DFT results

formula; symmetry; case; functional; remark; formation energy [eV per atom]
trigonal HfNbN2; P-3m1; 2 + 2 superlattice; RPA@r²SCAN; -; -1.4
Mg3Mn3Se4Te2; P3m1; -; r²SCAN+rVV10; not the ground state; -1.0
cubic Li2MgGa; Fm-3m; -; PET-OMAD-S (machine-learned potential); -; -0.2
rhombohedral NaLi2Sb; R3m; -; PET-OMat-S (machine-learned potential); -; -0.5
Au2CuAg2Sn; R3m; -; r²SCAN; -; 0.1
trigonal TiMo3S5Se3; P3m1; -; rVV10; -; -0.8
tetragonal HfZrPb; P4/nmm; -; HSE06; -; -0.2
hexagonal TiWInC; P-6m2; -; PET-OMAD-S (machine-learned potential); -; -0.4